Simulation summary

Compound; Symmetry; Case; Functional; Remark; Result
ZnInAlS₄; R3m; -; DFT (PBE); -; θD^el 324.9 K
ZrMoTe₈; P422; -; PET-OMat-S (machine-learned potential); -; formation enthalpy -0.4 eV per atom
LuInScAlO₆; R3; Al_Sc (q = 0), pure-element reservoirs, 40-atom supercell; DFT (PBEsol); -; energy of formation 1.9 eV
Sc₃AlIn₂N₆; Pmm2; -; SevenNet-l3i5 (machine-learned potential); -; cell volume per atom 12 A^3/atom
AlB₃P₄; P-43m; -; DFT-LDA; -; "Γ-point frequency of the computational cell's topmost phonon branch 707.6 cm^-1; mixing energy relative to BP and AlP in the F-43m structure 258.8 meV/atom"
GeSiCSn; P3m1; (11-20) facet, slab thickness = 3.7 Å; rev-vdW-DF2; -; calculated minimum direct energy gap 0.697 eV
Mg₂ZnCl₆; C2/m; atomically thin sheet, 1 ML; PBE+D3; doubtful: it includes the strain energy of another functional's geometry; formation enthalpy -1.6 eV per atom
AuCuSb2; P-3m1; (10-10) surface, 11.3 Å film; DFT (PBE); -; mean density of states in a window of roughly ±0.2 eV centred on EF 0.313 states/eV per atom
ordered CdBr₀.₅Cl₁.₅; Fmm2; -; RPBE+D3; -; effective mass of electrons 0.37 m0
L12 Pd₃Au; Pm-3m; -; PET-MAD-S 1.6 (machine-learned potential); -; cell volume per atom 16 A^3/atom
In₂GaP₃; P3m1; (11-20) facet, slab thickness = 4.1 Å; PBE+D3; -; calculated band gap Eg 1.9 eV
NbAl; Cmmm; Zn_Al (site 2 of 2), Zn doping level: 16.7%; DFT (PBEsol); -; "unit-cell parameter a 3.981 Å; unit cell dimension b 12.82 Å; c 3.830 Å; average bond length at the dopant site (12 nearest neighbors) 2.850 Å; relative variation of the volume per atom -0.833 %"
TiSi2-type titanium digermanide; -; (100) facet, slab thickness = 6.2 Å; r2SCAN+D3(BJ)-ATM; -; electron work function 4.1 eV
BaSnTi₂O₆; I4mm; -; rSCAN; doubtful; effective mass of electrons 1.12 m0
SrPtAs; P63/mmc; (11-20) surface, 6.3 Å film; DFT-LDA; doubtful; mean density of states in a window of roughly ±0.4 eV centred on EF 0.868 states/eV per atom
ZnCd₃Se₂S₂; Pm; -; DFT (PBEsol); -; "crystal density 5.212 g/cm3; mean nearest-neighbour distance 2.464 Å; unit-cell parameter a 6.728 Å; unit cell dimension b 4.099 Å; c 7.218 Å; conventional unit cell angle β 90.38 degrees"